First-principles data

When Hf3VS8 [P-3m1] (+2% biaxial strain in the (0001) plane) is calculated with LDA, the net moment is 0.08 μB/atom.
We ran PBE+D3(BJ) on ordered GaSe0.25S0.75 [P3m1] (+1% biaxial strain in the (0001) plane) and found that its volume is 22.5 Å³/atom.
We ran MACE-MPA-0 (machine-learned potential) on Ga2AlInO6 [R3] (remark: without LO-TO splitting) and found that its top optical phonon is 647 cm-1.
When SrHfRu2Ge2 [Pmn21] (+2% uniaxial strain along [010], other dimensions held) is calculated with AM05, the density of states within about 0.4 eV of the Fermi level is 0.611 states/eV per atom.
We ran AM05 on Mg5Zn2O7 [C2/m] and found that its calculated smallest direct gap is 3.686 eV.
We ran r²SCAN on an isolated sheet of tantalum(IV) telluride (TaTe2) (+4.5% biaxial strain in its plane) (remark: without LO-TO splitting) and found that its top optical phonon is 185 cm-1.
When GaAlSb2 [Pmc21] (+3.6% shear strain between [100] and [010]) is calculated with PBE, the mean distance to the nearest neighbour is 2.679 Å, the shortest distance from Al to its first shell of neighbours is 2.679 Å and the longest distance from Al to its first shell of neighbours is 2.706 Å.
When CdHgSSe [P3m1] is calculated with PBEsol, the bulk modulus is 55 GPa.